Simulation summary

| compound | system | method | remark | energy of the final state relative to the neutral site alone and H2 in the gas [eV] |
|---|---|---|---|---|
| vacant O site near the boundary between non-crystalline La2O3 and non-crystalline SiO2 | 1.8 Å into the amorphous La2O3 from interface 1, total charge 0, reaction: the O vacancy + H2 → 2 H on its cations | hybrid DFT (HSE06) | one path at one site in one model; the products have a lower arrangement; not checked against measurements | -2.14 |
| vacant O site near the boundary between non-crystalline Al2O3 and non-crystalline InGa3Zn2O8 | 2.3 Å into the amorphous InGa3Zn2O8 from interface 2, total charge 0, reaction: the O vacancy + H2 → 2 H on its cations | DFT (r2SCAN) | one path at one site in one model; not checked against measurements | -0.03 |
| vacant O site near the boundary between non-crystalline HfO2 and non-crystalline InGa3Zn2O8 | 0.7 Å into the amorphous InGa3Zn2O8 from interface 2, total charge 0, reaction: the O vacancy + H2 → 2 H on its cations | r2SCAN+rVV10 | one path at one site in one model; may include a change elsewhere in the stack; not checked against measurements | -0.76 |
| near-interface V_O, monoclinic HfO2(001) on amorphous SiO2 | 2.2 Å into the amorphous SiO2 from interface 1, total charge 0, reaction: Si-Si + H2 → Si-H + H-Si | hybrid DFT (HSE06) | one path at one site in one model; an end point may not be fully relaxed; may include a change elsewhere in the stack; the path dips below its end; not checked against measurements | -0.50 |